CsCl-type FeTi by DFT (PBE) => density of states within about 0.2 eV of the Fermi level 0.284 states/eV per atom, mean Fermi velocity 4.493 10⁵ m/s